DFT results

As4Se5 [P21/m], on the lattice of As4S5 by GW (G0W0@r2SCAN) => calculated smallest direct gap 2.258 eV